DFT results

CCSD(T)//ωB97X-D3(BJ) run on gas-phase dissociation ZrCl3(NHMe) → ZrCl3 + NHMe (remark: not checked against measurements) finished: bond dissociation energy at 0 K = 4.11 eV
r2SCAN on r2SCAN+rVV10 geometries run on pristine molybdenum (110) substrate, surface Mo atom (bonded to 10 Mo, and to F of the adsorbate; 0.1 Å above the adsorbate-free surface's top heavy atom; one of 5 alike) beside intact adsorbed WF6, adsorbate coverage of 0.89 per nm² (remark: partly dissociated, with a bond stretched by over 18%; at best metastable, as a reacted form is lower) finished: Bader charge of Mo (ground state) = 0.23 e, Bader charge of Mo (with the core hole, counting its charge) = -0.21 e, range of the initial-state Mo 3d5/2 shifts over the like atoms (highest less lowest) = 0.05 eV
rev-vdW-DF2//r2SCAN+rVV10 run on H-terminated Si₀.₅Ge₀.₅(001)-(2×1) at the in-plane lattice parameter of Si (−2.0% strain), reaction GeH4(g) + H* → GeH3* + H2(g) (exchange with a surface group; the molecule's Ge atom gives one of its own H atoms to the leaving group, and takes the surface's) at a surface Si atom, periodic surface cell, 2.36 nm² (remark: not checked against measurements; a lower path may exist; one random arrangement of the alloy) finished: activation barrier (from the adsorbed state) = 1.93 eV, transition-state energy (relative to the separated reactants) = 1.74 eV, reverse barrier (from the adsorbed products) = 2.11 eV, overall barrier (largest rise from any state to a later one, desorption included) = 1.93 eV
rev-vdW-DF2 run on adsorbate-free monoclinic ZrO₂(1̄11) surface, ordered monolayer of the thiol C11H24S (R-SH → RS* + H*, R = undecyl, H* on a surface anion), areal density 2.25 nm⁻², 1-molecule supercell (remark: this kind of calculation missed its lab check; such changes were mostly too negative) finished: change in work function on coating (the step in the vacuum level, with no band bending) = -0.71 eV
ωB97M-V//ωB97X-D3(BJ) run on gaseous SiMe2(NMe2), name: (dimethylamido)dimethylsilicon finished: change in the cation's energy on relaxing from the neutral's geometry = -1.08 eV, change in the anion's energy on relaxing from the neutral's geometry = -0.62 eV
ωB97M-V//ωB97X-D3(BJ) run on Br⁺ loss from the rearranged gas-phase SnOBr⁺ ion to give SnO (remark: not checked against measurements) finished: dissociation energy at 0 K = 4.84 eV
dielectric-dependent range-separated hybrid r2SCAN run on W vacancy (V_W) in an unsupported 2H-WTe₂ monolayer (remark: a charge is only barely stable) finished: highest stable charge = 1 e, lowest stable charge = -2 e
r2SCAN+rVV10 run on w-ZnO with 2.08% Se on the anion sublattice, no external stress, supercell composition Zn₄₈O₄₇Se (remark: not checked against measurements) finished: static permittivity perpendicular to c (at fixed strain) = 8.91, static permittivity along c (at fixed strain) = 9.77
r²SCAN run on a-In-Ga-O (cation ratio In:Ga = 1:5), O atom (bonded to 1 In and 2 Ga; 2.52 Å from the defect) at an O vacancy holding two H (charge 0; as two H on metals; the missing O was bonded to 1 In and 3 Ga; nearest metals Ga at 2.1 Å, Ga at 2.1 Å, In at 2.3 Å, Ga at 2.8 Å and In at 3.5 Å) (remark: not checked against measurements; a learned potential made the glass; with the core hole its sign may differ) finished: initial-state O 1s binding-energy shift (relative to its element's mean in the defect-free film) = 0.18 eV, initial-state O 1s binding-energy shift (relative to the same atom without the defect) = -0.05 eV
LDA run on polar Pca2₁ phase of ZrO₂ with 6.25 cat.% Y and compensating vacancies on 1.56% of O sites, uniform switching through the tetragonal structure, (001) film, ε_biax = +3%, one quasirandom Zr₃₀Y₂O₆₃ cell (remark: not checked against measurements; the tetragonal structure is no minimum here, so the path may pass by others) finished: energy of the reversed state relative to the start, with the dopants left in place = 10.8 meV per formula unit, spontaneous polarization (half the charge switched along c) = 41.9 μC/cm²
r²SCAN run on amorphous multicomponent oxide with In, Ga and Zn cations in a mole ratio of 3:1:2, O atom (bonded to 2 In and 1 Ga; 2.40 Å from the defect) at interstitial H (charge +1; as a hydroxyl; nearest metals Zn at 2.5 Å, In at 2.7 Å, Ga at 2.8 Å, Ga at 3.0 Å and In at 3.1 Å) (remark: such values missed their lab check; a learned potential made the glass; the structure isn't a minimum in HSE06) finished: quadrupole coupling C_Q of ¹⁷O = 3.75 MHz, field-gradient asymmetry η = 0.57
r²SCAN run on InGaZnO₄ (amorphous), In atom (bonded to 6 O; 3.17 Å from the defect) at interstitial H (charge -1; as H on metal; nearest metals Zn at 1.8 Å, In at 2.0 Å, Ga at 2.8 Å, Ga at 3.1 Å and In at 3.2 Å) (remark: not checked against measurements; a learned potential made the glass; usually not the lowest form at this charge; without the cell's charged background, about 0.2 eV higher per unit of positive charge; with the core hole its sign may differ) finished: initial-state In 1s binding-energy shift (relative to its element's mean in the defect-free film) = 0.14 eV, initial-state In 1s binding-energy shift (relative to the same atom without the defect) = 0.12 eV
HSE06 run on B-Ta₂O₅, substitutional hafnium impurity at the tantalum site (HfTa) finished: distance from the Hf atom to its nearest neighbour, O (charge +1) = 1.94 Å, displacement of the Hf atom from the lattice site (charge +1) = 0.26 Å, distance from the Hf atom to its nearest neighbour, O (charge -1) = 1.95 Å, displacement of the Hf atom from the lattice site (charge -1) = 0.03 Å
r2SCAN + defect scattering theory run on tetragonal Al₃V [I4/mmm, no. 139], aluminum-site vacancy (v_Al), Al 2b site, D0_22 structure (remark: not checked against measurements; only the initial slope, as a whole at.% may add far less; may not be converged with the cell's size; its electronic state is unsure) finished: residual resistivity in the dilute limit (averaged over directions) = 285 μΩ cm per at.%, residual resistivity in the dilute limit (along a) = 287 μΩ cm per at.%, residual resistivity in the dilute limit (along c) = 280 μΩ cm per at.%
RPBE//r2SCAN+rVV10 run on clean (001) surface of C54-TiSi₂, reaction SiMe3(NMe2) → C5H14NSi* + H* (by C-H scission; SiMe3(NMe2) = (dimethylamino)trimethylsilane), simulation cell cross-section 1.57 nm² (remark: not checked against measurements; other bonds change too; the slab has a lower form) finished: reaction energy (from the separated reactants to the adsorbed products) = 1.24 eV
r2SCAN+rVV10 run on Gd-doped wurtzite GaN with Gd on 16.7% of cation sites, (0001) film, equibiaxial strain -3%, one SQS realization, cell contents Ga₄₀Gd₈N₄₈ finished: density = 6.868 g/cm³, effective polar phonon frequency (perpendicular to c) = 530 cm-1, effective polar phonon frequency (along c) = 500 cm-1